[HSE06 hybrid DFT] Bi2SSe2 (C2/m): theoretical band gap = 1.03 eV
[r2SCAN meta-GGA] PtCuF₆ (P-1): theoretical band gap = 0.84 eV
[HSE06 hybrid DFT] Li₅NiTi₂ (I4/mmm): theoretical band gap = 0.00 eV
[GW (G₀W₀@r2SCAN)] PdNiK₄Se₄ (C2/m): theoretical band gap = 1.58 eV
[DFT-LDA] In₃KAs₂Se₂ (P-4m2): theoretical band gap = 0.21 eV
[HSE06 hybrid DFT] GaB2N2Sb (Fmm2): theoretical band gap = 0.00 eV
[LDA (VWN)] bcc Fe (Im-3m): theoretical band gap = 0.00 eV [measured: band gap 0 eV (a metal, no gap)]
[HSE06 hybrid DFT] Mo₄TaS₆Se₄ (P3m1): theoretical band gap = 0.00 eV
[r2SCAN meta-GGA] Cu₄ScGd (Pmna): theoretical band gap = 0.00 eV
[WC] AuK₂ (P6/mmm): theoretical band gap = 0.00 eV
[HSE06 hybrid DFT] Zn₂CaO₃ (Immm), at 10 GPa: theoretical band gap = 3.14 eV
[HSE06 hybrid DFT] Sn₂Pb₃MgS₆ (P3m1), -0.5% biaxial strain in the (0001) plane: theoretical band gap = 0.23 eV
[HSE06 hybrid DFT] Au₂VTa₃ (P1): theoretical band gap = 0.00 eV
[revTPSS] CaCu₂SiS₃Se (Cm): theoretical band gap = 1.54 eV
[SG4] Co₃ZrGe₂Si₂ (Pm): theoretical band gap = 0.00 eV
[r2SCAN meta-GGA] Ir₃Ru₃ZrHf₂Sc₃ (Imm2): theoretical band gap = 0.00 eV
[GGA-PBEsol] HgMnF₂ (C2/m) (remark: doubtful: the gap is so narrow that the bands may be crossed or inverted): theoretical band gap = 0.05 eV
[HSE06 hybrid DFT] WSe3 (C2/m): theoretical band gap = 0.00 eV
[r2SCAN meta-GGA] Nb₃Ti₃Ge₂Si (P-62m): theoretical band gap = 0.00 eV
[r2SCAN-L] ZnIrCrTi (F-43m), -3% uniaxial strain along [001], other dimensions held: theoretical band gap = 0.00 eV
[HSE06 hybrid DFT] Pb₂AgAu₂Pd₃ (Amm2): theoretical band gap = 0.00 eV
[HSE06 hybrid DFT] Ba2IrN6 (Fm-3m): theoretical band gap = 0.00 eV
[HSE06 hybrid DFT] Al₈AgNiPt₂ (P2/m): theoretical band gap = 0.00 eV
[r2SCAN meta-GGA] Mg₆SSeTe₄ (P3m1), +2.25% shear strain between [0001] and [11-20]: theoretical band gap = 2.40 eV